Computed values

## NiAsO4 (I41md), at 600 K
r2SCAN+U results
heat-carrier mean free path (median): 12 nm
v_median of heat-carrying phonons: 4.0 km s⁻¹
median lifetime of heat-carrying phonons: 2.4 ps

## Li2EuGeS4 (I-42m), at 300 K
r²SCAN results
heat-carrier mean free path (median): 19 nm
v_median of heat-carrying phonons: 2.3 km s⁻¹
median lifetime of heat-carrying phonons: 7.2 ps